Calculations on trigonal GeBi3SbTe7 in No. 156 with r2SCAN+rVV10 yield a hole effective mass (harmonic mean over directions) of 0.149 m_0.

With PET-OMAD-S (machine-learned potential), we obtain for Ga5AlP6 in P3m1 a formation energy of -0.4 eV/atom.

Calculations on a nanosheet of tungsten(IV) telluride (WTe2) with DFT (PBE) yield a min. optical phonon freq. at Γ (imag. as negative) of 114.1 1/cm.

Calculations on monoclinic PdRhCo4Pt2 in No. 10 with WC yield an electronic density of states near the Fermi level (within about 0.2 eV) of 1.108 states/eV per atom, a spin polarization near the Fermi level of -57.80 % and a maximum spin magnetic moment on a single atom of 1.898 μ_B.

With DFT (PBEsol), we obtain for SiO2 in Fddd a unit cell dimension a of 4.738 Å, a lattice parameter b of 9.483 Å, a cell length c of 14.80 Å, a crystal density of 2.400 g/cm3, an average nearest-neighbour interatomic distance of 1.616 Å and a shortest Si nearest-neighbour distance of 1.611 Å. Experiment gives SiO2 (hexagonal quartz-like) a density of 2.65 g/cm³.

Calculations on orthorhombic TiTaNbN3 in No. 25 (-2% uniaxial strain along [001]) with DFT (PBEsol) yield a distance from Ta to its farthest first-shell neighbor of 2.193 Å and an average transverse strain of 0.482 %.

With DFT (PBEsol), we obtain for rhombohedral CoFe in No. 166 (+1.5% uniaxial strain along [0001]) a magnetic moment of 2.0 μB per atom. Experiment gives unstrained CoFe (CuZn type, Pm-3m) a saturation moment per atom of 2.35 μB (0 K, ordered state).

Calculations on a sheet of Zr3S2Se4 with HSE06 hybrid DFT (remark: doubtful) yield a CBM depth below vacuum of 4.9 eV.

Calculations on tetragonal SiSn in No. 119 with DFT (PBEsol) yield an electronic density of states near the Fermi level (within about 0.2 eV) of 0.419 states/eV per atom and a mean carrier speed at the Fermi energy of 12.10 10⁵ m/s.

With DFT (PBE), we obtain for orthorhombic Sn11VO24 in No. 25 a maximum spin magnetic moment on a single atom of 0.141 μ_B.

With DFT (PBE), we obtain for a sheet of MoSTe an average nearest-neighbour interatomic distance of 2.532 Å, a separation of the outermost nuclei along the surface normal of 3.377 Å, a unit cell dimension a of 3.365 Å and a mean distance between the molybdenum site and the 3 closest atoms of 2.438 Å.

Calculations on ZrSSe in P3m1 with PBE+D3(BJ) (remark: doubtful: the gap is so narrow that the bands may be crossed or inverted) yield a computed minimum direct band gap of 0.680 eV.

With DFT (PBE), we obtain for Sc2GaAlO6 in R3 (remark: without LO-TO splitting) a maximum zone-center phonon frequency (no LO-TO splitting) of 645 1/cm.

With DFT (PBEsol), we obtain for tetragonal Rb2ScAgCl6 in No. 123 (+1% uniaxial strain along [110]) a computed minimum direct band gap of 2.178 eV.

Calculations on tetragonal LaLuAl2O6 in No. 123 with SevenNet-0 (machine-learned potential) yield a bulk modulus of 198 GPa.

With PET-OMat-S (machine-learned potential), we obtain for tetragonal barium ferroniobate (Ba2FeNbO6) in No. 123 (+1.2% uniaxial strain along [001]) (remark: not the ground state) an energy difference ΔE with respect to the unstrained lattice of 0.932 meV per atom and an axial stress under uniaxial loading (tensile positive) of 1.751 GPa.